First-principles data

r2SCAN on r2SCAN+rVV10 geometries gives a C atom (in C9H17N2Zr; bonded to 3 H and N; one of 3 alike) of the adsorbed product of the step O-H* + ZrCp(NMe2)3 → O-Zr(C5H5)(NMe2)2* + HNMe2 on hydroxylated monoclinic HfO2(001), with 7.6 bridging OH per nm² (coverage 0.95 per nm²) (remark: the product may have lower forms) an initial-state Bader charge of C (no core hole) of 0.38 e, a net Bader charge of the core-ionized carbon atom, core-hole charge included of -0.79 e, a number of electrons gained by the adsorbate on core-hole formation from Bader analysis, which overestimates the charge transfer of 0.16 and a difference between the highest and lowest initial-state C 1s shifts of like atoms of 0.14 eV.